Computed values

gaseous HfCp2Me2, name: bis(cyclopentadienyl)dimethylhafnium by r2SCAN-D4//ωB97X-D3(BJ) (remark: not checked against measurements) → vertical IE 8.04 eV, adiabatic IE 7.66 eV
Al–O bond cleavage in Al(OH)$_{2}$(H$_{2}$O)-OAl(OH)$_{2}$(H$_{2}$O) (a cluster model of Al$_{2}$O$_{3}$) by HCl in aqueous solution, 3 further explicit waters, etchant at 1 mol/L, its parts already together, a path on which the metal first binds the new group by ωB97M-V/SMD//B3LYP-D4 (remark: this method missed its lab check; the metal has fewer neighbors than in many solids, so may react far more easily than its film; the metal may hold too few waters; ωB97M-V's barriers on metals are below measured ones; forms with a further bridge, which can be much lower, were left out) → Gibbs energy of activation at 25 °C taken as the largest increase from the reactants or any preceding minimum 62.0 kJ/mol, log10 k (Eyring, per bond, k in s⁻¹, 25 °C, 1 M preassociated etchant) 1.9
amorphous mixed oxide of indium, gallium and zinc in the atomic proportions 3:1:2, O atom (neighbours Ga at 1.87 Å (which has 4 O), In at 2.17 Å (5 O), In at 2.21 Å (6 O); 2.96 Å from the defect) at an O vacancy (charge 0; the missing O was bonded to 1 In, 1 Ga and 2 Zn; nearest metals Ga at 1.7 Å, Zn at 1.8 Å, Zn at 1.9 Å, In at 2.6 Å and Ga at 3.3 Å), 1 eV broadening, energy scale calibrated to ZnO's measured peak by r2SCAN with a full core hole (remark: not checked against measurements; a learned potential made the glass) → O K-edge absorption intensity at the top of peak 1 of 2 (as a cross section) 0.91 Mb, cross section at the 2nd of 2 maxima in the O K-edge NEXAFS 0.91 Mb
Ge, antimony hopping between interstitial positions, path: the lowest for long-range travel, charge +1 by PBEsol (remark: a rival form or path lies close; the same calculation in r2SCAN missed its lab check) → migration volume (positive if pressure raises the barrier) 3.4 Å^3, dE_m/dε for in-plane biaxial strain, (001) plane (ε > 0 in tension, min. over orientations) -76 meV/%, highest slope of migration energy vs. tensile biaxial strain in the (001) plane among hop orientations 13 meV/%, minimum strain derivative of the migration barrier over orientations, uniaxial stress along [110] (tensile strain positive) -88 meV/%, maximum strain derivative of the migration barrier over orientations, uniaxial stress along [110] (tensile strain positive) 47 meV/%
5-layer stack of MoS2 in AbA BcB AbA BcB CbC stacking, sites lettered from the bottom, anions in capitals by r2SCAN+rVV10 → distance between neighboring atomic planes at the interface of layers 1 and 2 from the bottom 3.100 Å, distance between neighboring atomic planes at the interface of layers 2 and 3 from the bottom 3.092 Å, distance between neighboring atomic planes at the interface of layers 3 and 4 from the bottom 3.092 Å, distance between neighboring atomic planes at the interface of layers 4 and 5 from the bottom 3.118 Å
gaseous Fe(CO)4(OH2), name: aquatetracarbonyliron by ωB97X-D3(BJ) → zero point energy (ZPE) 1.620 eV
gaseous Ti2(OiPr)6Cl2, from the crystal with space group P43212, 4 formula units per primitive cell by rev-vdW-DF2 → dipole moment 4.42 D, lowest harmonic wavenumber 15 cm⁻¹, average Ti-Cl bond distance 2.302 Å, average Ti-O bond distance 1.913 Å, mean bridged Ti-Ti distance 3.245 Å
adsorbed BBB on Al/Ni-terminated NiAl(110) by r2SCAN+rVV10//rev-vdW-DF2 (remark: the same calculation in rev-vdW-DF2 missed its lab check) → formation energy (reference species: BH$_{3}$(g), H$_{2}$(g)) -1.28 eV